{"compound": "Rb₂CrF₄", "space_group": "I4/mmm", "method": "r2SCAN+U", "volume per atom [Å3/atom]": 18}
{"compound": "V₂IrB₂", "space_group": "Cmmm", "method": "r²SCAN", "formation energy from the elements [eV/atom]": -0.8}
{"compound": "Pt₂RhSi", "space_group": "P4/mmm", "system": "non-spin-polarized", "method": "r²SCAN", "volume per atom [Å3/atom]": 14}
{"compound": "sodium metaborate", "space_group": "I4̄2d", "method": "r²SCAN", "mass per unit volume [g/cm3]": 3.24, "formation energy ΔEcp relative to the most competing phases [meV per atom]": 75, "cohesion energy [eV/atom]": 5.60, "expt.": "NaBO2 (R-3c): density 2464 kg/m³ (298 K)"}
{"compound": "BaIr2As2", "space_group": "I4/mmm", "method": "r²SCAN", "formation energy from the elements [eV/atom]": -0.8}
{"compound": "TlSbF₄", "space_group": "Cmc2₁", "method": "r2SCAN+rVV10", "calculated minimum direct energy gap [eV]": 4.36}
{"compound": "CsFeF₄", "space_group": "P4/mmm", "method": "r2SCAN+U", "largest atomic magnetic moment [Bohr magnetons]": 4.03, "magnetisation μ0M [T]": 0.00, "energy gain of the FM state over the most stable alternative spin configuration [meV per magnetic atom]": -107}
{"compound": "lithium hexachloroniobate", "space_group": "R3̄", "method": "r2SCAN+rVV10", "net magnetization [μ_B/atom]": 0.0}